HSE06 hybrid DFT gives BaSeI (C2/m) a lattice constant a of 8.412 Å, a lattice constant b of 6.277 Å, a lattice constant c of 9.155 Å, a density of 4.732 g/cm³, a mean distance to the nearest neighbour of 3.059 Å and a mean distance from Se to its nearest neighbour of 2.375 Å. r2SCAN meta-GGA predicts that MgVGe (P4/nmm) (at 6 GPa) has a lattice constant a of 3.754 Å, a lattice constant c of 6.695 Å, a density of 5.204 g/cm³, a mean distance to the nearest neighbour of 2.592 Å, a shortest distance from V to its first shell of neighbours of 2.545 Å and a longest distance from V to its first shell of neighbours of 2.962 Å. HSE06 hybrid DFT predicts that BaSrCrTaO6 (F-43m) (remark: not the ground state) has a lattice constant a of 7.963 Å, a density of 7.286 g/cm³, a mean distance to the nearest neighbour of 2.151 Å, a shortest distance from O to its first shell of neighbours of 1.983 Å and a longest distance from O to its first shell of neighbours of 1.999 Å. r²SCAN+rVV10 predicts that WNbS2Se2 (Cm) has a lattice constant a of 5.748 Å, a lattice constant b of 3.319 Å, a lattice constant c of 12.74 Å, a density of 6.896 g/cm³, a mean distance to the nearest neighbour of 2.481 Å and a mean distance from Se to its 3 nearest neighbours of 2.563 Å.